Calculated properties

compound	space group	system	functional	remark	result
Cu2O(100) with 5.6 bridging OH per nm² (a model of copper's native oxide)	-	reaction [C5H7O2]* + Ru(EtCp)2 → EtCp* + [C5H7O2]Ru(EtCp)* (Ru(EtCp)2 = bis(ethylcyclopentadienyl)ruthenium) at a full inhibitor layer of acetylacetone (enol) (bound by Hacac + OH* → C5H7O2* + H2O; 2.8 per nm²), 1.43 nm² cell	optB88-vdW//r²SCAN+rVV10	not checked against measurements	E(adsorbed products) − E(separated reactants) 1.62 eV
the reaction AlH3* → AlH2* + H* on Al/Ir-terminated IrAl(110)	-	-	rev-vdW-DF2	this method puts whole depositions too far uphill; a bond is so stretched that an adsorbate may be little more than its pieces	reaction energy at infinite separation of the adsorbed species -0.21 eV
gas-phase reaction MoO2Br2 + cyclo[OSiH2OSiH2OSiH2OSiH2] → MoO2(OSiH2OSiH2OSiH2OSiH2Br)Br	-	second reactant: a molecular model of a siloxane ring of four Si; surface modeled: silica	transition-state theory with Eckart tunneling on PW6B95-D3(BJ)//ωB97X-D3(BJ)	not checked against measurements	base-10 logarithm of the limiting high-pressure rate constant k$_∞$ in cm³ molecule⁻¹ s⁻¹ at 100 °C -28.7; base-10 logarithm of the limiting high-pressure rate constant k$_∞$ in cm³ molecule⁻¹ s⁻¹ at 200 °C -26.1; base-10 logarithm of the limiting high-pressure rate constant k$_∞$ in cm³ molecule⁻¹ s⁻¹ at 300 °C -24.3; base-10 logarithm of the limiting high-pressure rate constant k$_∞$ in cm³ molecule⁻¹ s⁻¹ at 400 °C -23.1
a-InGaO (In:Ga = 1:5)	-	O atom (bonded to 1 In and 2 Ga; 3.98 Å from the defect) at an O vacancy (charge 0; the missing O was bonded to 1 In and 3 Ga; nearest metals Ga at 1.3 Å, In at 2.2 Å, Ga at 2.4 Å, Ga at 3.0 Å and In at 3.5 Å)	DFT (r2SCAN)	not checked against measurements; a learned potential made the glass; with the core hole its sign may differ	initial-state O 1s core-level binding energy shift relative to the O average in the defect-free film -0.25 eV; change in the atom's initial-state O 1s binding energy on introducing the defect -0.23 eV
clean Ir(111) surface	-	surface Ir atom (bonded to 9 Ir, and to 2 C and Ir of the adsorbate; 0.3 Å above the adsorbate-free surface's top heavy atom) beside intact adsorbed (1,3-cyclohexadiene)(methylcyclopentadienyl)iridium, areal coverage of 0.98 per square nanometer	r²SCAN ΔSCF on r²SCAN+rVV10 geometries	its lab check passed, but had no case like this; partly dissociated, with a bond stretched by over 18%	iridium 4f7/2 electron binding energy below the Fermi level after calibration against a single experimental peak 60.59 eV; Ir 4f7/2 CLS relative to the substrate component -0.21 eV; initial-state contribution to the Ir 4f7/2 core-level shift relative to the substrate peak -0.30 eV; final-state term of ΔE$_B$(Ir 4f7/2) relative to the substrate peak 0.09 eV
gaseous NbF5(NH3)	-	name: amminepentafluoroniobium	ωB97X-D3(BJ)	-	energy of zero-point vibrations 1.377 eV
Langmuir–Hinshelwood step H$_2$O* + I* → HI* + OH* on the Si-terminated (10$\bar{1}$1) plane of hexagonal-phase MoSi$_2$	-	-	r²SCAN+rVV10//rev-vdW-DF2	the same calculation in rev-vdW-DF2 missed its lab check; the surface itself rearranges	barrier height from the separately adsorbed reactants 0.86 eV
bare TiN(100)	-	methoxytrimethylsilane adsorbed, 1.16 nm² cell	transition-state theory on optB88-vdW//r²SCAN+rVV10	not checked against measurements	activation energy of non-dissociative desorption at 250 °C (Arrhenius) 0.89 eV; log10 of the rate coefficient for molecular desorption in s⁻¹ at 150 °C 7.9; log10 of the rate coefficient for molecular desorption in s⁻¹ at 250 °C 10.0; log10 of the rate coefficient for molecular desorption in s⁻¹ at 350 °C 11.3; log10 of the rate coefficient for molecular desorption in s⁻¹ at 450 °C 12.3
hydroxylated α-Al2O3(0001), with 15.3 bridging OH per nm²	-	band of the O-Si stretch of SiH3 bonded to O (mixed with the antisymmetric deformation of SiH3 bonded to O; skeletal bend at Al bonded to six O; one mode per cell) at the reacting site after the step O-H* + SiH3(NSi2H6) → O-SiH3* + disilazane, 1.4 nm² cell	r²SCAN+rVV10	such values missed their lab check in r2SCAN+rVV10; the product may have lower forms	harmonic vibrational frequency 956 cm^-1; harmonic freq. (deuterated, H → D) 955 cm^-1
SiOCH, modeled as methylated amorphous SiO$_2$ with 2.8 Si-CH$_3$ and 1.4 OH per nm²	-	reaction Ru(tmm)(CO)3 → Ru(tmm)(CO)2* + CO (Ru(tmm)(CO)3 = tricarbonyl(trimethylenemethane)ruthenium) at a full inhibitor layer of bis(dimethylamino)dimethylsilane (bound by SiMe2(NMe2)2 + H* → SiC4H12N* + C2H7N; 0.7 per nm²), in-plane cell area 1.45 nm²	optB88-vdW//r²SCAN+rVV10	not checked against measurements; one patch of a glass that a learned potential made; the slab may have a lower form	overall reaction energy, separated reactants to separated products 1.12 eV
tetragonal SrTiO$_3$	I4/mcm, no. 140	point defect $\mathrm{Cu_{Ti}}$, charge -1, spin 1, about C1 symmetry, nucleus: Ti with 6 O at 1.87 to 2.04 Å, 3.85 Å from the atom with the most spin, mean of 3 alike	PBEsol on HSE06 geometries	not checked against measurements; some of the distortion may be the host's own	⁴⁷Ti quadrupolar coupling constant 3.84 MHz
clean Pt(111) surface	-	C atom (in C9H9O3Ru; bonded to 2 H, C and Ru; C-C 1.43 Å, C-Ru 2.18 Å) of the adsorbed product of the step Ru(dmbd)(CO)3 → C9H9O3Ru* + H* (Ru(dmbd)(CO)3 dissociates at a C-H bond of one of the diene's methyls; dmbd = 2,3-dimethylbutadiene), areal coverage of 0.94 per square nanometer	r²SCAN ΔSCF on r²SCAN+rVV10 geometries	not checked against measurements; the program warned about the relaxation's electronic state; the product may have lower forms; a charge-transfer final state, so the main line may lie higher	core-level C 1s binding-energy shift (relative to C bonded to 2 H, C and Ru in gaseous Ru(dmbd)(CO)3, after adding the adsorbate-free surface's work function) -0.13 eV; final-state (screening) part of the C 1s shift (relative to C bonded to 2 H, C and Ru in gaseous Ru(dmbd)(CO)3, after adding the adsorbate-free surface's work function) -2.06 eV
aqueous cleavage of the Si-O bond of Si(CH3)(OCH3)(CH2OC(O)(C(CH3)(=CH2)))-OCH3 by acid hydrolysis with H3O⁺	-	1 M etchant, 3 more waters treated explicitly, associative channel	ωB97M-V/SMD//B3LYP-D4	this method missed its lab check; probably too high, as the hydronium must stay beside the bond	E$_{el}$(reactant complex) − E$_{el}$(separated reactants) -54.8 kJ mol⁻¹; electronic energy change from the isolated reactants to the first TS (silicon–oxygen bond formation and hydrogen transfer) -12.3 kJ mol⁻¹; electronic energy of the adduct intermediate relative to the separated reactants -25.5 kJ mol⁻¹; ΔE(TS2, Si–O cleavage + H transfer) vs. separated reactants -7.1 kJ mol⁻¹; relative electronic energy of the product complex (separated reactants set to zero) -51.5 kJ mol⁻¹
gas-phase reaction Ge(C5Me5)2 → Ge(C5Me5) + C5Me5	-	-	a collision-limit estimate on ωB97M(2)//PBE0-D3(BJ)	not checked against measurements	upper limit of log10 k∞ (k∞ in s⁻¹) at 200 °C -7.1; upper limit of log10 k∞ (k∞ in s⁻¹) at 300 °C -2.0; upper limit of log10 k∞ (k∞ in s⁻¹) at 400 °C 1.5
clean Ru(0001) surface	-	reaction [C2H3O2]* + Ru(C6H6)(chd) → [C2H3O2]Ru(C6H6)* + chd (Ru(C6H6)(chd) = (benzene)(1,3-cyclohexadiene)ruthenium) at a full inhibitor layer of acetic acid (bound by AcOH → C2H3O2* + ½ H2; 7.6 per nm²), less one molecule per cell,, 10 Pa gas pressure, 1.57 nm² cell	transition-state theory on optB88-vdW//r²SCAN+rVV10	not checked against measurements; from a constrained structure, not a true saddle; with estimated vibrations	log₁₀ of the net reaction rate per surface site (s⁻¹) at 150 °C, side reactions ignored -26.7; log₁₀ of the net reaction rate per surface site (s⁻¹) at 250 °C, side reactions ignored -21.3; log₁₀ of the net reaction rate per surface site (s⁻¹) at 350 °C, side reactions ignored -17.6
TiSi$_2$	Fddd, no. 70	C54 phase, b < a < c, (001)[110] shear, all other stress components relaxed	DFT (r2SCAN)	-	frequency of the softest non-translational phonon mode in a small supercell under 21% shear strain (negative values denote imaginary modes) 4.41 THz
amorphous InGaZnO$_4$ quenched at 270 K/ps	-	O atom (bonded to 1 In, 1 Ga and 1 Zn; 1.74 Å from the defect) at interstitial H (charge +1; as a hydroxyl; nearest metals Ga at 2.3 Å, Ga at 2.7 Å, Zn at 2.7 Å, In at 2.8 Å and Zn at 3.0 Å)	DFT (r2SCAN)	not checked against measurements; a learned potential made the glass; without the cell's charged background, about 0.2 eV higher per unit of positive charge; with the core hole its sign may differ	initial-state O 1s core-level binding energy shift relative to the O average in the defect-free film 0.56 eV; change in the atom's initial-state O 1s binding energy on introducing the defect 0.52 eV
fluorinated bixbyite In2O3(111), with 10.1 F per nm²	-	surface F atom (bonded to In; level with the surface's top heavy atom)	PBEsol ΔSCF on r²SCAN+rVV10 geometries	its lab check passed, but had no case like this; one of several forms of this termination	F 1s binding energy (referenced to the vacuum level, calibrated to one measured line) 688.73 eV
GaP	-	point defect $\mathrm{Na_{Ga}}$, defect charge -2, concentration 1e20 cm⁻³, carrier-phonon scattering not included	PBEsol (partly with r²SCAN force constants) + T-matrix and Boltzmann transport	the same calculation in r2SCAN missed its lab check on dopants that give free carriers; the defect's scattering is probably a little low	average phonon-defect scattering rate at 0.5 THz due to force-constant changes only 0.089 ns⁻¹; average phonon-defect scattering rate at 1 THz due to force-constant changes only 3.1 ns⁻¹; average phonon-defect scattering rate at 1.5 THz due to force-constant changes only 230 ns⁻¹; average phonon-defect scattering rate at 2 THz due to force-constant changes only 50 ns⁻¹; average phonon-defect scattering rate at 3 THz due to force-constant changes only 71 ns⁻¹
hydroxylated m-HfO$_2$($\bar{1}$11) with terminal and bridging OH coverages of 2.3 and 2.3 nm⁻²	-	surface O atom (bonded to 2 H and Hf; donating an H bond to O; 0.4 Å above the adsorbate-free surface's top heavy atom) beside reacted CF3COOH (split into C2F3O2 (on Hf) and H (on O)), areal coverage of 0.76 per square nanometer	HSE06 ΔSCF on r²SCAN+rVV10 geometries	its lab check passed, but had no case like this; other products may be lower	BE(O 1s) relative to E$_{vac}$ of the surface prior to adsorption (single-line experimental calibration) 538.43 eV; O 1s CLS relative to the substrate component 3.24 eV
HBr_ads → Br_ads + H_ads on the (321) surface of molybdenum	-	-	harmonic transition-state theory on optB88-vdW//rev-vdW-DF2	the same calculation in rev-vdW-DF2 missed its lab check on barriers; the saddle is mainly another motion than the bond's breaking	log10 of the forward rate coefficient in s⁻¹ at 200 °C 12.3; log10 of the forward rate coefficient in s⁻¹ at 300 °C 12.5; log10 of the forward rate coefficient in s⁻¹ at 400 °C 12.6; common logarithm of the rate constant of the back reaction in s⁻¹ per site, at 300 °C and unit coverages -11.2; log10 of the reactive sticking probability at 300 °C 0.0
aqueous cleavage of the In-O bond of In(OH)2(H2O)-OGa(OH)2(H2O) (a cluster model of an oxide of In, Ga, Zn or Sn, such as IGZO or ITO) by HCl	-	microsolvated by 3 additional H2O, c(preassociated etchant) = 1 mol/L, entering ligand first adds to the metal center	ωB97M-V/SMD//B3LYP-D4	this method missed its lab check; the metal has fewer neighbors than in many solids, so may react far more easily than its film; the metal may hold too few waters; ωB97M-V's barriers on metals are below measured ones; forms with a further bridge, which can be much lower, were left out	contribution of the gas-phase electronic energy to Δ‡G at T = 25 °C 19.4 kJ mol⁻¹; contribution of implicit solvation to the free energy of activation at 25 °C 12.8 kJ mol⁻¹; ΔZPE‡ at 25 °C 2.0 kJ mol⁻¹; thermal enthalpy contribution to ΔG‡ at 25 °C -4.0 kJ mol⁻¹; entropic component of the activation free energy (−TΔS, 25 °C) 8.4 kJ mol⁻¹
elementary step *WOCl$_4$ + *SiH$_3$ → *WOCl$_3$ + *SiH$_3$Cl on the W(110) surface	-	-	r²SCAN+rVV10//rev-vdW-DF2	the same calculation in rev-vdW-DF2 missed its lab check	barrier height from the separately adsorbed reactants 0.73 eV
decomposition of chemisorbed or physisorbed Al(CH$_3$)$_2$Cl to surface-bound Al(CH$_3$)$_2$ and Cl on Al/Rh-terminated RhAl(110)	-	-	r²SCAN+rVV10//rev-vdW-DF2	the same calculation in rev-vdW-DF2 missed its lab check	activation energy from the adsorbed reactant 0.03 eV; energy of the activated complex relative to the reactant in the gas phase -1.83 eV